Computed values

We ran r2SCAN on a substitutional vanadium impurity at the gallium site in rhombohedral MnGa₄ (R-3m) (1 in every 24 substituted) and found that its electronic DOS in a window of about ±0.4 eV centered on the Fermi energy is 0.281 states/eV per atom, its spin polarisation in the vicinity of the Fermi level is 2.91 %, its net magnetic moment of the simulation cell (spin only) is 2.672 μB and its largest atomic spin magnetic moment is 2.275 μB.